Computed values

Mn₂AlO₅(OH) (Pmn2₁) by r2SCAN => bulk modulus B0 213 GPa
TlCd5O(OH)6F5 (Pm) by r2SCAN+rVV10 => bulk modulus B0 96 GPa